[GGA-PBEsol] Pd2NiZn (P4/mmm), neutral Zn-on-Pd antisite, 32-atom cell: DOS within ~0.4 eV of E_F = 0.923 states/eV per atom